DFT results

[DFT-r2SCAN] half-Heusler FeTiTe: magnetization M = 0.00 μ_B/atom
[r2SCAN+rVV10] Heusler Fe2TiGa: theoretical density = 7.28 g/cc, energy relative to competing phases = 103 meV/atom, cohesive energy per atom = 4.65 eV per atom, N(EF) = 1.40 per eV per atom
[DFT-r2SCAN] ZnHf2O5 [Pca21, #29]: theoretical density = 9.25 g/cc, energy relative to competing phases = 32 meV/atom, cohesive energy per atom = 6.78 eV per atom
[r2SCAN, at 300 K with vibrations] Ti4NbAl [P21/m, #11]: vibrationally corrected r²SCAN volume at 300 K = 17.21 Å3/atom
[rev-vdW-DF2] SiNBr [P21/c, #14]: theoretical density = 3.30 g/cc, energy relative to competing phases = 56 meV/atom
[DFT-r2SCAN] WFe5P3 [Amm2, #38]: cell volume per atom = 12.0 Å3/atom
[DFT-r2SCAN] Be3B2C [Pnma]: shear modulus G = 230 GPa, E = 503 GPa
[DFT-r2SCAN] TiNi [P2/m, #10], no spin: calculated band gap Eg = 0.00 eV; vs lab value: TiNi (phase not stated): band gap = 0 eV (metallic, no gap)
[r2SCAN+rVV10] BaSn2As2 [P42mc], (110) surface (remark: may be polar): surface energy per unit area = 0.62 J m⁻²
[r2SCAN+rVV10] PtIn2GeS5 [C2/m]: cell volume per atom = 22.0 Å3/atom
[r2SCAN+rVV10] Nb3S4 [Pnnm]: formation energy = -1.28 eV per atom
[DFT-r2SCAN] ZnAl3O5 [R-3m]: calculated band gap Eg = 0.00 eV